DFT results

crystal	space group	system	functional	remark	lattice thermal conductivity at 300 K (free paths limited by boundaries to 20 nm) [W/(m K)]	lattice thermal conductivity at 300 K (free paths limited by boundaries to 100 nm) [W/(m K)]	lattice thermal conductivity at 300 K (free paths limited by boundaries to 1000 nm) [W/(m K)]
4H-carborundum	P63mc	Al-for-C substitution (AlC), 4H polytype, hexagonal (h) C site, charge +1, 2 unpaired electrons, no free-carrier scattering, 1e20 defects/cm³, averaged over directions	PBEsol (partly with r2SCAN force constants) + T-matrix and Boltzmann transport	the same calculation in r2SCAN missed its lab check on dopants that give free carriers; the defect's scattering is probably a little low; leaves out scattering by the defect's spin or reorientation; from a small supercell, whose images affect the defect strongly; sensitive to a small gap between the defect's levels	21.3	40.2	65.3